DFT results

Calculations on orthorhombic Sc-Mg-Ag compound Sc5MgAg6 (space group Immm, No. 71) with DFT (r2SCAN) yield a bulk modulus K of 84 GPa. With DFT (r2SCAN), we obtain for tetragonal Ba2CuSi2O7 (space group P-421m, No. 113) a bulk modulus K of 93 GPa. Calculations on half-Heusler TaRuSb with DFT (r2SCAN) yield a bulk modulus K of 192 GPa. With r2SCAN+rVV10, we obtain for GeBr2F10 (space group P21/c) a bulk modulus K of 21 GPa. Calculations on tetragonal Zr2Pd2CuAuIn2 (space group P-4m2, No. 115) with DFT (r2SCAN) yield a bulk modulus K of 142 GPa. Calculations on triclinic ZnMo2O4 (zinc molybdenum oxide) (space group P1, No. 1) with r2SCAN+U yield a bulk modulus K of 159 GPa. With DFT (r2SCAN), we obtain for trigonal Ti6CO2 (space group P-31m, No. 162) a bulk modulus K of 196 GPa. Calculations on tetragonal Hf-In compound Hf3In4 (space group P4/mbm, No. 127) with DFT (r2SCAN) yield a bulk modulus K of 87 GPa. Calculations on rhombohedral Bi2GeTe4 (space group R-3m, No. 166) with r2SCAN+rVV10 yield a bulk modulus K of 32 GPa. With DFT (r2SCAN), we obtain for NiAlS2 (space group I212121) a bulk modulus K of 91 GPa. With DFT (r2SCAN), we obtain for monoclinic La2In3Si2 (lanthanum indium silicide) (space group C2/m, No. 12) a bulk modulus K of 63 GPa. With DFT (r2SCAN), we obtain for Rb2HgO2 (space group I4/mmm) a bulk modulus K of 29 GPa.